DFT-LDA predicts that orthorhombic Pca2_1 HfO2 with La and Al on 6.25% and 6.25% of the cation sites and compensating V_O on 3.12% of the O sites (σ = 0, Hf28La2Al2O62 SQS (one configuration), monodomain, direction 1 = longest axis, direction 3 = +P defined from the fluorite structure) (remark: not checked against measurements; the polar phase is strongly distorted) has a stiffness coefficient C11 of 336 GPa, a stiffness coefficient C22 of 366 GPa, a stiffness coefficient C33 of 379 GPa, a stiffness coefficient C23 of 135 GPa, a stiffness coefficient C13 of 117 GPa and a stiffness coefficient C12 of 141 GPa. DFT-LDA predicts that wurtzite-type ZnO with strontium substituted on 8.33% of the cation sites (single-domain, fully relaxed Zn44Sr4O48 supercell, one special quasi-random structure) (remark: not checked against measurements) has a stiffness coefficient C11 of 199 GPa, a stiffness coefficient C12 of 128 GPa, a stiffness coefficient C13 of 117 GPa, a stiffness coefficient C33 of 205 GPa and a stiffness coefficient C44 of 35 GPa. DFT-LDA predicts that polar orthorhombic Hf0.5Zr0.5O2 (space group Pca2_1) with 12.5% of the cations replaced by La and 12.5% by Nb (σ = 0, Hf12Zr12La4Nb4O64 SQS (one configuration), monodomain, direction 1 = longest axis, direction 3 = +P defined from the fluorite structure) (remark: not checked against measurements; linear only in small strains) has a stiffness coefficient C11 of 316 GPa, a stiffness coefficient C22 of 364 GPa, a stiffness coefficient C33 of 298 GPa, a stiffness coefficient C23 of 123 GPa, a stiffness coefficient C13 of 93 GPa and a stiffness coefficient C12 of 139 GPa. HSE06 hybrid DFT predicts that AlN (wurtzite), Mg content 8.33% and Hf content 8.33% of cation sites (single-domain, fully relaxed Al40Mg4Hf4N48 supercell, one special quasi-random structure) (remark: not checked against measurements) has a stiffness coefficient C11 of 357 GPa, a stiffness coefficient C12 of 142 GPa, a stiffness coefficient C13 of 117 GPa, a stiffness coefficient C33 of 301 GPa and a stiffness coefficient C44 of 111 GPa. DFT (PBEsol) predicts that ZrO2 (polar orthorhombic Pca2₁) doped with Mg on 3.12% of the cation sublattice and charge-balanced by vacancies on 1.56% of O sites (single-domain (111) epitaxial film at +3% in-plane biaxial strain, single Zr31MgO63 SQS, 1 ∥ long axis, 3 ∥ polarization defined relative to the fluorite phase) (remark: not checked against measurements; the polar phase is strongly distorted) has a stiffness coefficient C11 of 249 GPa, a stiffness coefficient C22 of 351 GPa, a stiffness coefficient C33 of 369 GPa, a stiffness coefficient C23 of 107 GPa, a stiffness coefficient C13 of 76 GPa and a stiffness coefficient C12 of 87 GPa. r2SCAN meta-GGA gives Hf0.5Zr0.5O2 (polar orthorhombic Pca2₁) doped with Er on 6.25% of the cation sublattice and charge-balanced by vacancies on 1.56% of O sites (σ = 0, Hf15Zr15Er2O63 SQS (one configuration), monodomain, direction 1 = longest axis, direction 3 = +P defined from the fluorite structure) (remark: not checked against measurements) a stiffness coefficient C11 of 356 GPa, a stiffness coefficient C22 of 385 GPa, a stiffness coefficient C33 of 384 GPa, a stiffness coefficient C23 of 127 GPa, a stiffness coefficient C13 of 109 GPa and a stiffness coefficient C12 of 141 GPa. r2SCAN meta-GGA gives polar orthorhombic (Pca21) Hf0.25Zr0.75O2 with Ce on 3.12% of the cation sites (σ = 0, Zr24Hf7CeO64 SQS (one configuration), monodomain, direction 1 = longest axis, direction 3 = +P defined from the fluorite structure) (remark: not checked against measurements) a stiffness coefficient C11 of 356 GPa, a stiffness coefficient C22 of 390 GPa, a stiffness coefficient C33 of 381 GPa, a stiffness coefficient C23 of 128 GPa, a stiffness coefficient C13 of 105 GPa and a stiffness coefficient C12 of 138 GPa. DFT (PBEsol) predicts that wurtzite ZnO with Be on 25% of the cation sites ((0001) film at +1% biaxial strain, one quasi-random Zn36Be12O48 cell, single domain) (remark: not checked against measurements) has a stiffness coefficient C11 of 227 GPa, a stiffness coefficient C12 of 118 GPa, a stiffness coefficient C13 of 106 GPa, a stiffness coefficient C33 of 229 GPa and a stiffness coefficient C44 of 51 GPa.